DFT results

diffusion of the pair of substitutional Si and a vacancy on Al sites along the Σ3 (112)[1-10] symmetric tilt grain boundary in L12 Al3Sc | DFT-r2SCAN (remark: not checked against measurements) | migration energy along [1-10]: 1.37 eV | migration energy along [11-1]: 1.57 eV | excess migration barrier over bulk for the easiest direction: 0.20 eV | migration barrier in the easiest direction minus the bulk's, plus the segregation energy: -0.74 eV
RhSi (Pnma), Zr migration by the vacancy mechanism, on Rh's site, paired with a vacancy of Rh, axes b < a < c | DFT-r2SCAN (remark: not checked against measurements; an upper bound; activation energies built on it missed their lab check) | migration energy along [010]: 2.72 eV | upper bound on Em for in-plane migration in (001): 2.93 eV | upper limit on the migration energy for diffusion in all three dimensions: 3.71 eV | highest saddle-point energy for solute jumps, relative to the most stable solute–vacancy pair: 1.02 eV